Computed values

lonsdaleite (C) (space group P63/mmc), -1% biaxial strain in the (0001) plane by SCC-DFTB (tight binding) -> average electron effective mass 0.47 m_e; vs measured: unstrained C (diamond, Fd-3m): electron mass 0.386 m_e (single crystal, conductivity, time-resolved cyclotron resonance)
KLaHf2O6 (space group Pmm2, orthorhombic) by GGA-PBE (remark: doubtful) -> average electron effective mass 0.78 m_e
Y2ScGaN4 (space group R-3m, rhombohedral), -3% uniaxial strain along [1-100] by r²SCAN (remark: doubtful) -> average electron effective mass 0.39 m_e
Cd2SSe (space group P3m1, trigonal), +0.5% biaxial strain in the (0001) plane by optB88-vdW (remark: doubtful: the differences between the cells may be largely numerical noise or rounding) -> average electron effective mass 0.07 m_e
Cu2InGaO4 (space group P-3m1, trigonal) by GGA-PBE -> average electron effective mass 0.45 m_e
ScSn2TaO6 (space group Amm2, orthorhombic) by GGA-PBEsol -> average electron effective mass 0.36 m_e
NaBe2BO3F2 (space group R32, rhombohedral) by r²SCAN (remark: doubtful: it relaxed to a cell whose proportions differ from the given one's by over 8%) -> average electron effective mass 0.58 m_e
BeSeO4 (space group I-4, tetragonal), on the lattice of BeSO4 by LAK -> average electron effective mass 0.64 m_e